Calculated properties

Calculations on sodium oxide (Fd-3m) (+2% biaxial strain in the (111) plane) with hybrid DFT (HSE06) yield a lattice constant a of 9.984 Å, a density of 0.828 g/cm³, a mean distance to the nearest neighbour of 2.159 Å, a shortest distance from O to its first shell of neighbours of 2.153 Å, a longest distance from O to its first shell of neighbours of 2.165 Å and a strain normal to the (111) plane of -2.298 %. In the lab, unstrained Na2O (Fm-3m) shows a density of 2.395 g/cm³.
Calculations on Rb2NaP (P63/mmc) with DFT-PBEsol yield a lattice constant a of 5.264 Å, a lattice constant c of 11.01 Å, a density of 2.826 g/cm³ and a mean distance to the nearest neighbour of 3.281 Å.
Calculations on Fe6InSb (P4/mmm) (+1.2% biaxial strain in the (001) plane) with DFT-PBEsol yield a lattice constant a of 3.785 Å, a lattice constant c of 7.375 Å, a density of 8.983 g/cm³, a mean distance to the nearest neighbour of 2.640 Å, a shortest distance from Fe to its first shell of neighbours of 2.638 Å and a longest distance from Fe to its first shell of neighbours of 2.677 Å.
With DFT (r2SCAN), we obtain for InPd7 (I4/mmm) a lattice constant a of 3.952 Å, a lattice constant c of 15.87 Å, a density of 11.52 g/cm³, a mean distance to the nearest neighbour of 2.783 Å, a shortest distance from In to its first shell of neighbours of 2.794 Å and a longest distance from In to its first shell of neighbours of 2.815 Å.
With DFT-PBEsol, we obtain for Fe3VZr2 (R-3m) (spins 120° order) a lattice constant a of 5.073 Å, a lattice constant c of 11.20 Å, a density of 8.001 g/cm³ and a mean distance to the nearest neighbour of 2.493 Å.
Calculations on NbO8Sc2Ta (Pnc2) (at 12 GPa) with DFT (r2SCAN) yield a lattice constant a of 4.954 Å, a lattice constant b of 4.443 Å, a lattice constant c of 12.01 Å, a density of 6.181 g/cm³, a mean distance to the nearest neighbour of 1.945 Å and a shortest distance from O to its first shell of neighbours of 1.878 Å.
With DFT (r2SCAN), we obtain for Hf4IrRh3As4 (P-43m) a lattice constant a of 6.050 Å, a density of 11.36 g/cm³ and a mean distance to the nearest neighbour of 2.617 Å.
With DFT-PBEsol, we obtain for Sc4CoAg3 (P4/mmm) a lattice constant a of 3.221 Å, a lattice constant c of 13.97 Å, a density of 6.441 g/cm³, a mean distance to the nearest neighbour of 2.843 Å, a shortest distance from Co to its first shell of neighbours of 2.718 Å and a longest distance from Co to its first shell of neighbours of 2.718 Å.